Computed values

According to r2SCAN+U+rVV10, VO(OH)2 (space group C2/c) has a n(V 3d) per atom summed over filled states of 3.0, a vanadium 3d band centre (filled states only, valence band top at zero) of -3.10 eV, a n(O 2p) per atom summed over filled states of 4.9, an oxygen 2p band centre (filled states only, valence band top at zero) of -4.08 eV, a n(H 1s) per atom summed over filled states of 0.3 and a hydrogen 1s band centre (filled states only, valence band top at zero) of -7.28 eV.
At the r2SCAN meta-GGA level, Ca2Ni4RhSb3 (space group P-4m2) shows a n(Sb 5p) per atom summed over filled states of 4.0 and an occupied Sb 5p band center relative to the Fermi level of -3.80 eV.
According to r2SCAN meta-GGA, NbNi4In (space group Cmcm) has a n(In 5p) per atom summed over filled states of 2.3 and an occupied In 5p band center relative to the Fermi level of -3.56 eV.
At the r2SCAN+rVV10 level, C16H12N2O8Zn (space group Fdd2) shows a n(N 2p) per atom summed over filled states of 2.9, a nitrogen 2p band centre (filled states only, valence band top at zero) of -6.21 eV, a n(H 1s) per atom summed over filled states of 0.7, a hydrogen 1s band centre (filled states only, valence band top at zero) of -5.24 eV, a n(Zn 3d) per atom summed over filled states of 9.9 and a zinc 3d band centre (filled states only, valence band top at zero) of -3.77 eV.
At the r2SCAN+rVV10 level, C7H5BrO2 (space group C2/c) shows a n(Br 4p) per atom summed over filled states of 5.0 and a bromine 4p band centre (filled states only, valence band top at zero) of -2.06 eV.
According to r2SCAN meta-GGA, MgCu2Zn6 (space group Immm) has a n(Cu 3d) per atom summed over filled states of 9.8, an occupied Cu 3d band center relative to the Fermi level of -3.15 eV, a n(Zn 3d) per atom summed over filled states of 10 and an occupied Zn 3d band center relative to the Fermi level of -7.74 eV.
According to r2SCAN meta-GGA, Y3Ir2 (space group R-3c) has a n(Y 4d) per atom summed over filled states of 1.9, an occupied Y 4d band center relative to the Fermi level of -2.27 eV, a n(Ir 5d) per atom summed over filled states of 8.2 and an occupied Ir 5d band center relative to the Fermi level of -2.47 eV.
At the r2SCAN meta-GGA level, BaNd2ZnS5 (space group I4/mcm) shows a n(Ba 5p) per atom summed over filled states of 6.0, a barium 5p band centre (filled states only, valence band top at zero) of -12.43 eV, a n(Nd 5d) per atom summed over filled states of 1.8, a n(Zn 3d) per atom summed over filled states of 10, a zinc 3d band centre (filled states only, valence band top at zero) of -6.58 eV and a n(S 3p) per atom summed over filled states of 5.0.
According to r2SCAN meta-GGA, La2AuGa12 (space group P4/nbm) has a n(Ga 4s) per atom summed over filled states of 1.0, an occupied Ga 4s band center relative to the Fermi level of -6.79 eV, a n(Ga 4p) per atom summed over filled states of 2.0 and an occupied Ga 4p band center relative to the Fermi level of -3.70 eV.
At the r2SCAN+rVV10 level, Tl2LaCeSe4 (space group P2/m) shows a n(Tl 6s) per atom summed over filled states of 1.9, a thallium 6s band centre (filled states only, valence band top at zero) of -5.11 eV, a n(Tl 6p) per atom summed over filled states of 0.9, a n(La 5d) per atom summed over filled states of 1.7, a n(La 4f) per atom summed over filled states of 0.2 and a lanthanum 4f band centre (filled states only, valence band top at zero) of -2.11 eV.
According to r2SCAN meta-GGA, Y12Ni6Pd (space group Im-3) has a n(Y 4d) per atom summed over filled states of 2.1, an occupied Y 4d band center relative to the Fermi level of -1.54 eV, a n(Ni 3d) per atom summed over filled states of 8.9, an occupied Ni 3d band center relative to the Fermi level of -2.01 eV, a n(Pd 4d) per atom summed over filled states of 9.4 and an occupied Pd 4d band center relative to the Fermi level of -2.66 eV.
According to r2SCAN meta-GGA, Ta2FeCoRh2Zn2 (space group P-4m2) has a n(Ta 5d) per atom summed over filled states of 4.1, an occupied Ta 5d band center relative to the Fermi level of -3.00 eV, a n(Fe 3d) per atom summed over filled states of 7.0, an occupied Fe 3d band center relative to the Fermi level of -1.74 eV, a n(Co 3d) per atom summed over filled states of 7.9 and an occupied Co 3d band center relative to the Fermi level of -2.20 eV.